First-principles data

With r²SCAN, we obtain for Sr$_{2}$FeO$_{3}$S in P4/nmm, tetragonal an ε″ (interband, 3 eV) of 3.7 and an ε″ (interband, 5 eV) of 1.5.

With r²SCAN+rVV10, we obtain for C8H7CoNO5 in P-1 an elastic constant C$_{44}$ of 22.5 GPa, an elastic constant C$_{55}$ of 19.9 GPa, an elastic constant C$_{66}$ of 16.9 GPa, an elastic constant C$_{14}$ of -0.1 GPa, an elastic constant C$_{15}$ of 5.5 GPa and an elastic constant C$_{16}$ of 18.1 GPa.